Simulation summary

Crystal	Space group	Functional	Field gradient's asymmetry (Ta)
TiTaVIr	Pmmm	DFT-r2SCAN	0.03